Calculated properties

Task: estimate the DFT-LDA result for zinc-blende ZnPo.
Answer: ΔE_f 0.01 eV atom⁻¹

Task: estimate the r²SCAN result for NaSbS2 in C2/m.
Answer: ΔE_f -0.79 eV atom⁻¹

Q: What does vdW-DF-cx give for ZrNbNi12Sb2 in I4/mmm (remark: doubtful: it includes the strain energy of another functional's geometry)?
A: The ΔE_f is -0.23 eV atom⁻¹.

Q: What does DFT-LDA give for C12H4P2Se2 in P-1 (remark: doubtful: it includes the strain energy of another functional's geometry)?
A: The ΔE_f is 0.59 eV atom⁻¹.

Q: What does mBEEF give for ordered Sn1.5Si1.5Pb in P3m1 (remark: doubtful: it includes the strain energy of another functional's geometry)?
A: The ΔE_f is 0.29 eV atom⁻¹.

Q: What does r²SCAN give for BaSrPt2Al3 in Cm?
A: The ΔE_f is -0.85 eV atom⁻¹.

Q: What does SevenNet-0 (machine-learned potential) give for InAlTe3 in Pm-3m?
A: The ΔE_f is 0.00 eV atom⁻¹.

Q: What does DFT-LDA give for BaNiS3 in P6_3/mmc (remark: doubtful: it includes the strain energy of another functional's geometry)?
A: The ΔE_f is -1.22 eV atom⁻¹.